Calculated properties

HSE06 run on In2Al4N3P3 (P3m1) finished: calculated smallest valence-to-conduction band gap at the same k-point = 0.318 eV